DFT results

hydroxylated α-Al2O3(0001), with 5.1 terminal OH and 5.1 bridging OH per nm², etch step *Al + *OH + HF(g) → *Al-F + H2O(g) (HF turning OH into H2O), surface area of 1.37 nm² per cell; transition-state theory on ωB97M-V//r²SCAN+rVV10 (remark: not checked against measurements; the products lie above the transition state); common logarithm of the elementary-step rate constant in s⁻¹ at 25 °C, referenced to the adsorbed state 9.0; common logarithm of the elementary-step rate constant in s⁻¹ at 250 °C, referenced to the adsorbed state 10.5; common logarithm of the elementary-step rate constant in s⁻¹ at 600 °C, referenced to the adsorbed state 11.3
pristine Ir(111) surface, reaction Et* + H* → C2H6 (ligand's removal by adsorbed hydrogen; following C2H6 → Et* + H*), A = 1.02 nm² per surface cell; transition-state theory on rev-vdW-DF2//r²SCAN+rVV10 (remark: not checked against measurements); log10 of the rate constant in s⁻¹ at 100 °C 4.8; log10 of the rate constant in s⁻¹ at 200 °C 6.6; log10 of the rate constant in s⁻¹ at 300 °C 7.8; log10 of the rate constant in s⁻¹ at 400 °C 8.6
Si(100)-(2×1):F with one F on each dimer atom, etch step (*Si)2SiF2 → the surface without it + SiF2(g) (SiF2 leaving; once the site has reacted with 1 F2), surface area of 1.18 nm² per cell; transition-state theory on HSE06-D3(BJ)//r²SCAN+rVV10 (remark: r2SCAN+rVV10 missed its lab check on barriers; the products lie above the transition state; the saddle may be that of another motion); log10 of the rate constant for crossing the barrier (in s⁻¹) at 25 °C -33.3; log10 of the rate constant for crossing the barrier (in s⁻¹) at 250 °C -12.4; log10 of the rate constant for crossing the barrier (in s⁻¹) at 600 °C -1.2
clean Si(001)-(2×1), reaction Si3H8(g) → SiH(SiH3)2* + H* (dissociative adsorption) at the two atoms of one dimer (bare Ge and bare Ge), A = 2.36 nm² per surface cell; transition-state theory on rev-vdW-DF2//r²SCAN+rVV10 (remark: r2SCAN+rVV10 missed its lab check on barriers); log k (base 10, s⁻¹) referenced to the adsorbed state, T = 800 °C 9.1; log k (base 10, s⁻¹) referenced to the adsorbed state, T = 1000 °C 9.5
AlN(0001) with OH (θ = 0.75) and H2O (θ = 0.25) coadsorbed on separate surface Al atoms, etch step *Al + *OH + HF(g) → *Al-F + H2O(g) (HF turning OH into H2O), surface area of 1.00 nm² per cell; transition-state theory on RPBE//r²SCAN+rVV10 (remark: not checked against measurements; other bonds change too; the polar slab has an unscreened field; the surface is metastable, as it has a lower form); common logarithm of the elementary-step rate constant in s⁻¹ at 25 °C, referenced to the adsorbed state -0.3; common logarithm of the elementary-step rate constant in s⁻¹ at 250 °C, referenced to the adsorbed state 5.0; common logarithm of the elementary-step rate constant in s⁻¹ at 600 °C, referenced to the adsorbed state 7.9
H-covered Ge(001)-2×1, strained by −3.0% in its plane, reaction H* + H* → H2(g) (recombinative desorption) at the two atoms of one dimer (Ge-H and Ge-H), A = 2.41 nm² per surface cell; transition-state theory on RPBE//r²SCAN+rVV10 (remark: r2SCAN+rVV10 missed its lab check on barriers); log10 of the rate constant in s⁻¹ at 300 °C -3.0; log10 of the rate constant in s⁻¹ at 400 °C -0.5; log10 of the rate constant in s⁻¹ at 500 °C 1.3
otherwise H-covered 4H-SiC(000-1) with bilayer steps, reaction CH3* + H* → CH4(g) (recombinative desorption) at an atom of a step's edge and the lower terrace's nearest (Si-CH3 and C-H), 2.62 nm² cell; transition-state theory on rev-vdW-DF2//r²SCAN+rVV10 (remark: r2SCAN+rVV10 missed its lab check on barriers; a state with two lone dangling bonds may have a lower, spin-polarized form); log10 of the rate constant in s⁻¹ at 1100 °C 2.6; log10 of the rate constant in s⁻¹ at 1350 °C 4.3; log10 of the rate constant in s⁻¹ at 1600 °C 5.6
clean AlAs(110), reaction Sb (adatom) + As (top layer) → Sb (top layer) + As (adatom) (an adatom's exchange into the top layer), 1.36 nm² cell; transition-state theory on rev-vdW-DF2//r²SCAN+rVV10 (remark: not checked against measurements; a lower path may exist); log10 of the rate constant in s⁻¹ at 400 °C 2.6; log10 of the rate constant in s⁻¹ at 550 °C 4.4; log10 of the rate constant in s⁻¹ at 700 °C 5.6
hydroxylated α-cristobalite SiO2(101) with 4.9 single silanols per nm², reaction O-SiH3* + H2O + H2O → O-SiH2(OH)* + H2 + H2O (co-reactant's ligand exchange; following O-H* + SiH3(NiPr2) → O-SiH3* + HNiPr2; the grafted Si is bonded to one O of the surface), A = 1.63 nm² per surface cell; transition-state theory on r²SCAN+rVV10 (remark: this method missed its lab check on barriers; a higher saddle may lie on the way); log k (base 10, s⁻¹) referenced to the adsorbed state, T = 100 °C -4.5; log k (base 10, s⁻¹) referenced to the adsorbed state, T = 200 °C -1.2; log k (base 10, s⁻¹) referenced to the adsorbed state, T = 300 °C 0.9; log k (base 10, s⁻¹) referenced to the adsorbed state, T = 400 °C 2.4
pristine W(110) surface, reaction EtSH → SEt* + H* (dissociative adsorption), A = 1.13 nm² per surface cell; transition-state theory on r²SCAN+rVV10 (remark: this method missed its lab check on barriers); log k (base 10, s⁻¹) referenced to the adsorbed state, T = 100 °C 10.6; log k (base 10, s⁻¹) referenced to the adsorbed state, T = 200 °C 11.0; log k (base 10, s⁻¹) referenced to the adsorbed state, T = 300 °C 11.3; log k (base 10, s⁻¹) referenced to the adsorbed state, T = 400 °C 11.5
β-Si3N4(0001), surface coverage 6.0 NH2 nm⁻² and 6.0 NH nm⁻², reaction N-BCl2* + NH3 + NH3 → N-BCl(NH2)* + NH3·HCl (co-reactant's ligand exchange; following N-H* + BCl3 → N-BCl2* + HCl; the grafted B is bonded to one NH of the surface), A = 1.50 nm² per surface cell; transition-state theory on ωB97M-V//r²SCAN+rVV10 with a CCSD(T) cluster correction (remark: r2SCAN+rVV10 missed its lab check on barriers; the products lie above the transition state); log k (base 10, s⁻¹) referenced to the adsorbed state, T = 100 °C 5.7; log k (base 10, s⁻¹) referenced to the adsorbed state, T = 200 °C 7.2; log k (base 10, s⁻¹) referenced to the adsorbed state, T = 300 °C 8.2; log k (base 10, s⁻¹) referenced to the adsorbed state, T = 400 °C 8.8
H-terminated Ge(001)-(2×1) except at the reaction site, reaction Cl* + H* → HCl(g) (recombinative desorption) at the two atoms of one dimer (Ge-Cl and Sn-H), A = 2.56 nm² per surface cell; transition-state theory on HSE06-D3(BJ)//r²SCAN+rVV10 with a ωB97M-V cluster correction (remark: r2SCAN+rVV10 missed its lab check on barriers; the products lie above the transition state); log10 of the rate constant in s⁻¹ at 300 °C -2.8; log10 of the rate constant in s⁻¹ at 400 °C -0.5; log10 of the rate constant in s⁻¹ at 500 °C 1.3